DFT results

When MoCl5 adsorbed on a full inhibitor layer of hexanethiol (bound by HexSH → C6H13S* + ½ H2; 5.6 per nm²), less one molecule per cell, on TiN (100), bare (cell footprint 1.78 nm², gas pressure set to 10 Pa) is calculated with transition-state theory on r²SCAN+rVV10 (remark: not checked against measurements; the adsorbed precursor is ionized, so this holds only at about one per cell; with estimated vibrations), the lg θ$_{eq}$ for molecular adsorption at 400 °C, with no reactions considered is -4.7. When free-standing monolayer 1H-MoS$_2$ with a 21.8°, S-S-bonded 5-7 tilt boundary and one adsorbed Li atom (adsorbed state, relaxed) is calculated with r²SCAN+rVV10 (remark: this method missed its lab check), the vertical distance from the sheet midplane is 3.07 Å.